Task: estimate the PBEsol result for a neutral Fe vacancy in MnFe2Ni (space group I4/mmm) (36-atom cell, from the pure elements) (remark: doubtful).
Answer: formation energy 2.10 eV

Task: estimate the PBEsol result for a (100)-oriented surface of orthorhombic InAlAsSb (space group Pmmn) (12.5 Å film).
Answer: mean distance to the nearest neighbour 2.712 Å, distance between the film's outermost nuclei 10.82 Å and shortest distance between two atoms 2.539 Å

Q: What does HSE06+D3 give for a sheet of Sn2SSe3 (space group Cm) (2 layers)?
A: The calculated band gap is 1.53 eV.

Q: What does r2SCAN give for the Pb<sub>Li</sub> defect in hexagonal LiMnBO<sub>3</sub> (space group P-6) (1 in 6) (remark: not the ground state)?
A: The substitution energy is 5.36 eV.

Task: estimate the PBEsol result for monoclinic Ba<sub>2</sub>Hf<sub>3</sub>O<sub>8</sub> (space group C2/m) (remark: doubtful).
Answer: electron effective mass 0.72 electron masses

Task: estimate the HSE06 result for CsRbAgAuSSe (space group P1) (remark: doubtful: the cells may differ in a second way, such as a distortion that only some of them made, so their differences needn't come from the stated change).
Answer: electron effective mass 0.54 electron masses

Task: estimate the optB86b-vdW result for Bi substituting for Pt in Sn3PtS3Se5 (space group P3m1) (1 in 4) (remark: doubtful: it includes the strain energy of another functional's geometry).
Answer: substitution energy 0.90 eV

Q: What does LDA give for a (110)-oriented surface of tetragonal NiCu<sub>2</sub>Zn<sub>3</sub> (space group P4/mmm) (7.6 Å film)?
A: The density of states within about 0.2 eV of the Fermi level is 0.432 states/eV per atom.

Task: estimate the PBEsol+U result for a (110)-oriented surface of tetragonal Fe<sub>2</sub>HfF<sub>8</sub> (space group I-42m) (3.5 Å film).
Answer: largest spin moment on one atom 3.738 μB

Task: estimate the vdW-DF3-opt2 result for a (100)-oriented surface of tetragonal Ge<sub>3</sub>Si<sub>2</sub>C (space group I-4m2) (3.7 Å film, hydrogen-capped) (remark: doubtful: it includes the strain energy of another functional's geometry).
Answer: surface energy relative to the bulk and H2 molecules 0.022 J/m²

Task: estimate the PET-OMat-S+D3(BJ) (machine-learned potential) result for trigonal La<sub>2</sub>SnI<sub>2</sub> (space group P-3m1) (remark: without LO-TO splitting).
Answer: highest zone-center phonon 150 cm⁻¹

Task: estimate the WC result for a (10-10)-oriented surface of hexagonal Ti<sub>3</sub>Co<sub>2</sub>Cu<sub>3</sub> (space group P-62m) (11.2 Å film).
Answer: work function 3.60 eV

Task: estimate the WC result for a (100)-oriented surface of monoclinic ScSeS (space group P2<sub>1</sub>) (7.4 Å film) (remark: doubtful: the cells may differ in a second way, such as a distortion that only some of them made, so their differences needn't come from the stated change).
Answer: ionization energy 4.82 eV

Task: estimate the PBEsol result for the C<sub>N</sub> defect in orthorhombic Al<sub>4</sub>NPAs<sub>2</sub> (space group Pmm2) (1 in 4).
Answer: substitution energy 2.59 eV

Task: estimate the HSE06 result for a neutral H interstitial in GeSi3C3Sn (space group P3m1) (48-atom cell, from the pure elements) (remark: doubtful: it includes the strain energy of another functional's geometry).
Answer: formation energy 0.23 eV

Q: What does r2SCAN+SOC give for the V<sub>Sb</sub> (q = 0) defect in trigonal CuSnSb (space group P3m1) (27-atom cell, from the pure elements) (remark: doubtful: it includes the strain energy of another functional's geometry)?
A: The formation energy is 1.21 eV.

Q: What does r2SCAN give for tetragonal Fe<sub>5</sub>GaAl<sub>4</sub> (space group P4/mmm) (remark: doubtful: it relaxed to a cell whose proportions differ from the given one's by over 8%)?
A: The magnetic moment is 1.05 μB per atom.

Task: estimate the HSE06 result for a (001)-oriented surface of monoclinic SrTlO<sub>2</sub>Br (space group P2<sub>1</sub>/m) (16.4 Å film).
Answer: mean distance to the nearest neighbour 2.284 Å, distance between the film's outermost nuclei 13.96 Å and shortest distance between two atoms 2.014 Å

Q: What does HISS give for the (001) surface of Mn6Co5Ni (space group Immm) (12.0 Å film)?
A: The work function is 4.09 eV.

Q: What does PBEsol give for the (10-10) surface of V2W (space group P-3m1) (11.0 Å film)?
A: The surface energy is 3.20 J/m².

Task: estimate the BEEF-vdW result for a (010)-oriented surface of monoclinic Ag<sub>2</sub>HgSnS<sub>3</sub>Te (space group Cm) (4.1 Å film).
Answer: electron affinity 5.09 eV

Task: estimate the SevenNet-l3i5 (machine-learned potential) result for the (010) surface of GaNbO4 (space group Pnc2) (7.0 Å film).
Answer: surface energy 1.25 J/m²

Q: What does AM05 give for the V<sub>F</sub> (q = 0) defect (4-fold site) in hexagonal CaF<sub>2</sub> (space group P-62m) (54-atom cell, Ca-rich) (remark: doubtful: it includes the strain energy of another functional's geometry)?
A: The formation energy is 0.83 eV.

Task: estimate the rVV10 result for a neutral Pt-on-Te antisite in PtSTe (space group C2/m) (36-atom cell, from the pure elements).
Answer: formation energy 1.16 eV